According to r²SCAN-D4/SMD//B3LYP-D4, the aqueous cleavage of the Y-O bond of YCl2(H2O)-OY(OH)2(H2O) (a cluster model of Y2O3) by HF (3 further explicit waters, etchant at 1 mol/L, an alternative to the lowest path found, a path on which the metal first binds the new group) (remark: this method missed its lab check; the metal has fewer neighbors than in many solids, so may react far more easily than its film; the metal may hold too few waters; ωB97M-V's barriers on metals are below measured ones; forms with a further bridge, which can be much lower, were left out) has a Gibbs energy barrier at 25 °C (largest rise from the reactants or any minimum reached first) of 43.2 kJ/mol.
At the DLPNO-CCSD(T)/CBS//B3LYP-D4 plus ωB97M-V/SMD solvation level, aqueous Si-N bond scission in Si(OH)<sub>3</sub>-NHSiH<sub>3</sub> (a cluster representing silicon nitride) by HF in the presence of H<sub>3</sub>O⁺ (3 further explicit waters, etchant at 1 mol/L, its parts already together, associative path) (remark: this method missed its lab check; ωB97M-V's Si-N barriers are far below those from measured etch rates) shows a Gibbs energy barrier at 25 °C (largest rise from the reactants or any minimum reached first) of 32.3 kJ/mol and a log10 of the Eyring rate per bond in s⁻¹ (25 °C, 1 mol/L of preassociated etchant) of 7.1.
According to PBE0-D3(BJ)/SMD//B3LYP-D4, the aqueous cleavage of the Si-N bond of Si(NH2)2F-NH2 (a cluster model of silicon nitride) by acid hydrolysis with H3O⁺ (3 further explicit waters, etchant at 1 mol/L, an alternative to the lowest path found, associative path) (remark: this method missed its lab check; ωB97M-V's Si-N barriers are far below those from measured etch rates) has a Gibbs energy barrier at 25 °C (largest rise from the reactants or any minimum reached first) of 51.8 kJ/mol.
According to LC-ωPBE-D3(BJ)/SMD//B3LYP-D4, the reaction of Si(SiH<sub>3</sub>)<sub>2</sub>(OH)-SiH<sub>3</sub> with H<sub>2</sub>O<sub>2</sub>/HCl in water (Si-Si bond oxidation, silicon cluster model) (3 further explicit waters, etchant at 1 mol/L, its parts already together, an alternative to the lowest path found, one-step oxidation) (remark: this method missed its lab check) has a Gibbs energy barrier at 25 °C (largest rise from the reactants or any minimum reached first) of 154.6 kJ/mol.
According to PBE0-D3(BJ)/SMD//B3LYP-D4, the aqueous cleavage of the Si-O bond of Si(OH)3-OAl(OH)2(H2O) (a cluster model of a silicate of Al) by water (3 further explicit waters, in pure water, associative path) (remark: this method missed its lab check; the metal has fewer neighbors than in many solids, so may react far more easily than its film; the metal may hold too few waters; forms with a further bridge, which can be much lower, were left out) has a Gibbs energy barrier at 25 °C (largest rise from the reactants or any minimum reached first) of 83.8 kJ/mol and a log10 of the Eyring rate per bond in s⁻¹ (25 °C, in pure water) of -1.9.
According to ωB97M-V/SMD//B3LYP-D4, the aqueous oxidation of the Si-H bond of Si(SiH3)3-H (a cluster model of silicon) by H2O2 with HCl (3 further explicit waters, etchant at 1 mol/L, its parts already together, one-step oxidation) (remark: this method missed its lab check; probably too high, as this functional overestimates saddles with a long O-O bond) has a Gibbs energy barrier at 25 °C (largest rise from the reactants or any minimum reached first) of 139.1 kJ/mol and a log10 of the Eyring rate per bond in s⁻¹ (25 °C, 1 mol/L of preassociated etchant) of -11.6.
According to ωB97M-V/SMD//B3LYP-D4, the aqueous cleavage of the Si-H bond of Si(SiH3)(CH3)(OH)-H (a cluster model of silicon with carbon) by HF (3 further explicit waters, etchant at 1 mol/L, associative path) (remark: this method missed its lab check) has a Gibbs energy barrier at 25 °C (largest rise from the reactants or any minimum reached first) of 71.0 kJ/mol, a log10 of the Eyring rate per bond in s⁻¹ (25 °C, 1 mol/L of etchant) of 0.4 and a log10 of the second-order Eyring rate constant per bond in L mol⁻¹ s⁻¹ (25 °C, dilute limit) of 0.4.
According to DLPNO-CCSD(T)/CBS//B3LYP-D4 plus ωB97M-V/SMD solvation, the cleavage of the Ga–As bond by aqueous OH⁻ in the Ga(OH)<sub>2</sub>(H<sub>2</sub>O)-AsH<sub>2</sub> cluster model of GaAs (1 further explicit water, etchant at 1 mol/L, hydrolysis) (remark: this method missed its lab check; the metal has fewer neighbors than in many solids, so may react far more easily than its film; the metal may hold too few waters; with so few waters the separated reactants lie too high, so the etchant seems too reactive; ωB97M-V's barriers on metals are below measured ones) has a Gibbs energy barrier at 25 °C (largest rise from the reactants or any minimum reached first) of 93.6 kJ/mol and a log10 of the Eyring rate per bond in s⁻¹ (25 °C, 1 mol/L of etchant) of -3.6.
According to r²SCAN-D4/SMD//B3LYP-D4, the aqueous cleavage of the Sc-O bond of ScF2(H2O)-OSc(OH)2(H2O) (a cluster model of Sc2O3) by HF with H3O⁺ (3 further explicit waters, etchant at 1 mol/L, its parts already together, an alternative to the lowest path found, a path on which the metal first binds the new group) (remark: this method missed its lab check; the metal has fewer neighbors than in many solids, so may react far more easily than its film; the metal may hold too few waters; ωB97M-V's barriers on metals are below measured ones; forms with a further bridge, which can be much lower, were left out) has a Gibbs energy barrier at 25 °C (largest rise from the reactants or any minimum reached first) of 40.0 kJ/mol.
At the ωB97M-V/SMD//B3LYP-D4 level, neutral In–Sb bond hydrolysis in In(OH)<sub>2</sub>(H<sub>2</sub>O)–SbH<sub>2</sub> (InSb cluster model) in water (3 further explicit waters, in pure water, hydrolysis) (remark: this method missed its lab check; the metal has fewer neighbors than in many solids, so may react far more easily than its film; the metal may hold too few waters; ωB97M-V's barriers on metals are below measured ones) shows a Gibbs energy barrier at 25 °C (largest rise from the reactants or any minimum reached first) of 129.9 kJ/mol and a log10 of the Eyring rate per bond in s⁻¹ (25 °C, in pure water) of -10.0.
According to ωB97M-V/SMD//B3LYP-D4, the aqueous reaction Si(NH<sub>2</sub>)<sub>3</sub>-NH<sub>2</sub> + H<sub>2</sub>PO<sub>4</sub>⁻ (Si–N scission, SiN_x cluster model) (3 further explicit waters, etchant at 1 mol/L, a second alternative to the lowest path found, associative path) (remark: this method missed its lab check; ωB97M-V's Si-N barriers are far below those from measured etch rates) has a Gibbs energy barrier at 25 °C (largest rise from the reactants or any minimum reached first) of 34.5 kJ/mol.
At the r²SCAN-D4/SMD//B3LYP-D4 level, F⁻ attack on a Ge(SiH<sub>3</sub>)(OH)<sub>2</sub>-SiH<sub>3</sub> cluster representing SiGe with Ge–Si bond rupture in aqueous medium (no further explicit waters, etchant at 1 mol/L, associative path) (remark: this method missed its lab check; with so few waters the separated reactants lie too high, so the etchant seems too reactive; ωB97M-V's barriers for Ge and SiGe are far above those from measured etch rates) shows a Gibbs energy barrier at 25 °C (largest rise from the reactants or any minimum reached first) of 74.4 kJ/mol and a log10 of the Eyring rate per bond in s⁻¹ (25 °C, 1 mol/L of etchant) of -0.2.